DFT results

crystal; space group; case; functional; result
antiperovskite Mn3RhN; -; neutral Mn vacancy (VMn), Mn-rich conditions; r2SCAN; "unrelaxed formation energy 2.10 eV; change of net moment 3.8 μB"
Rb2MnS2; Ibam; neutral S vacancy, S-rich; r²SCAN+rVV10; "unrelaxed formation energy 4.65 eV; change of net moment 0.0 μB"
NdOs4Sb12; Im-3, No. 204; neutral Os vacancy (VOs), Os-rich conditions; r2SCAN; "unrelaxed formation energy 1.45 eV; change of net moment without 4f moments 0.0 μB"
Sr2SnS3F2; Pnma, No. 62; neutral F vacancy (VF), F-rich conditions; r2SCAN; unrelaxed formation energy 6.68 eV
CuTa2(P2O7)3; P21/c, No. 14; neutral O vacancy (VO), 4e (0.15, 0.49, 0.4), O-rich environment; r2SCAN; "unrelaxed formation energy 3.98 eV; change of net moment 0.0 μB"
Zr4MnBi2; I4/mcm; neutral Bi vacancy, Bi-rich; r2SCAN; "unrelaxed formation energy 3.47 eV; change of net moment 0.0 μB"
wurtzite ZnO; P63mc, No. 186; neutral O vacancy (VO), O-rich conditions; r2SCAN; "unrelaxed formation energy 4.50 eV; change of net moment 0.0 μB"
BaMg2P2; P-3m1, No. 164; neutral Mg vacancy (VMg), Mg-rich conditions; r²SCAN+rVV10; "unrelaxed formation energy 4.56 eV; change of net moment 1.9 μB"